{"formula": "substrate-free ultrathin film of anatase-type TiO2 (parent space group I41/amd, (101) orientation, 6 cation layers)", "case": "bare 2×1 supercell of 39 Å² with 2 Y substituting for Ti and 1 O vacancy, dopants in cation layer 2 from the surface", "xc": "r2SCAN+rVV10", "remark": "this method missed its lab check", "E_seg (vs. film center, negative = favorable) [eV per Y]": -0.210}
{"formula": "freestanding HfO2 membrane with (001) faces and 6 cation layers, derived from the monoclinic P21/c polymorph", "case": "bare 2×1 supercell of 53 Å² with 1 Y substituting for Hf and 1 interstitial H, dopants in cation layer 2 from the surface", "xc": "r2SCAN+rVV10", "remark": "this method missed its lab check; includes a move of the H to the surface", "E_seg (vs. film center, negative = favorable) [eV per Y]": -1.106}
{"formula": "freestanding ZrO2 membrane with (-111) faces and 6 cation layers, derived from the monoclinic P21/c polymorph", "case": "H2O-covered faces (2 per face), doped with 2 Y on Zr sites and 1 O vacancy per 44 Å² cell, dopants in the topmost cation layer", "xc": "r2SCAN on r2SCAN+rVV10 geometries", "remark": "the same calculation in r2SCAN+rVV10 missed its lab check", "E_seg (vs. film center, negative = favorable) [eV per Y]": -0.863}